When Cl_O in a-InGaZnO4 (cooling rate 3 K/ps) (where the host O had one 1.99 Å bond to Zn and two bonds to In of 2.03 and 2.05 Å) is calculated with HISS (remark: a learned potential made the glass; not checked against measurements; one site in one model; may include the glass's own relaxation), the Fermi level, counted upwards from the conduction band minimum, at which the ion takes two electrons and parts into a neutral O vacancy and a distant ion (charge +1) is 0.04 eV.
When a substitutional fluorine impurity (F_O) in amorphous In-Ga-Zn-O of composition In:Ga:Zn = 1:4:1 (O site, first coordination shell in the undefected structure: 2 Ga (1.83, 1.87 Å) + 1 In (2.25 Å)) is calculated with HSE06 (relaxed in HSE06) (remark: a learned potential made the glass; not checked against measurements; one site in one model), the Fermi level, counted upwards from the conduction band minimum, at which the ion takes two electrons and parts into a neutral O vacancy and a distant ion (charge +1) is 0.11 eV.
When a substitutional fluorine impurity (F_O) in amorphous In-Ga-Zn-O of composition In:Ga:Zn = 1:1:2 (O position, pre-defect bond distances (Å): 1.92 (Ga), 1.94 (Zn), 2.03 (Zn), 2.20 (In)) is calculated with HSE06 (relaxed in HSE06) (remark: a learned potential made the glass; not checked against measurements; one site in one model), the Fermi level, counted upwards from the conduction band minimum, at which the ion takes two electrons and parts into a neutral O vacancy and a distant ion (charge +1) is 0.45 eV.